Computed values

crystal	symmetry	functional	E_form [eV atom⁻¹]
Sc2Sn	Pnma	DFT-r2SCAN	-0.63
CrRuZn intermetallic	I4mm, #107	DFT-r2SCAN	-0.01
NaCl-type neptunium monotelluride	-	r2SCAN+rVV10	-1.25
Ag2Pb3Br8 (silver lead bromide)	C2/m, #12	r2SCAN+rVV10	-0.82
CoRu4Ga5	P4/mmm	DFT-r2SCAN	-0.29
La2PdAl3 intermetallic	P63/mmc, #194	DFT-r2SCAN	-0.68
Ga2Se2S	Imm2, #44	r2SCAN+rVV10	-0.73
MnNbVO6	Pca21	r2SCAN+U	-2.59